DFT (LDA) gives Pd8In2Se [P4/mmm] a mean atomic volume of 15 Å³ per atom.

DFT (LDA) gives ordered PbS0.2Se0.8 [R3m] a mean atomic volume of 34 Å³ per atom.

DFT-PBEsol predicts that LaLuIn2O6 [I-42m] (using the LaLuSc2O6 cell parameters) has a calculated electronic band gap of 2.5 eV.

PET-MAD-S 1.6 (machine-learned potential) gives ordered Ta0.5Nb0.5N [P-6m2] a frequency of the lowest Γ-point optical mode (negative values denote imaginary frequencies) of 172.3 cm^-1.

DFT-r2SCAN gives an atomically thin sheet of ordered Mo0.5W0.5S2 (biaxial in-plane strain ε = +6%) a CBM depth below vacuum of 5.1 eV.

optB88-vdW predicts that Sc2AlGaO6 [Cm] (-1.2% biaxial strain in the (010) plane) has a m_e* of 0.56 m_0.

DFT (LDA) gives AlInSiGeO7 [P1] (remark: doubtful: it includes the strain energy of another functional's geometry) an E_f of -2.6 eV/atom.

DFT-PBE gives GeSi4C4Sn [Imm2] a mean atomic volume of 13 Å³ per atom.

PBE+D3(BJ) predicts that HfSnS2Se2 [Pm] ((100) plane strained biaxially by +2.4%, remaining dimensions unchanged) has an average distance from each atom to its closest neighbor of 2.595 Å and a min. S–1NN distance of 2.512 Å.

WC predicts that ordered Si0.5Ge0.5 [P3m1] has a calculated electronic band gap of 0.4 eV. In experiments on Si0.5Ge0.5 (alloy, amorphous), the optical gap is 1.43 eV (film, hydrogenated a-Si,Ge:H, about 50 at.% Ge, magnetron sputtered, Tauc plot).

DFT-PBE gives YScAl2O6 [P21/c] a frequency of the lowest Γ-point optical mode (negative values denote imaginary frequencies) of -117.6 cm^-1.

HSE06@PBE predicts that gamma-In2Se3 [P6_1] has a calculated electronic band gap of 1.8 eV. Experimentally, it has a band gap of 1.81 eV (γ).